Within HSE06 hybrid DFT, a (1 0 0)-oriented GaAl2N3 surface (space group I-4m2, no. 119) (t_film = 7.8 Å) is found to have an E_vac − E_VBM of 6.2 eV.
a (0 0 1)-oriented ordered Ga0.5Al0.5Cl2 surface (space group P21/c, no. 14) (t_film = 4.7 Å) was studied in HSE06 hybrid DFT, where its E_vac − E_VBM equals 7.5 eV.
Within DFT (PBEsol), a (0 1 0)-oriented CuCdAlTe3 surface (space group Cm, no. 8) (t_film = 6.5 Å) is found to have an E_vac − E_VBM of 4.9 eV.
Within r2SCAN meta-GGA, a (0 1 0)-oriented CsH2N surface (space group P21/m, no. 11) (t_film = 10.4 Å) is found to have an E_vac − E_VBM of 3.0 eV.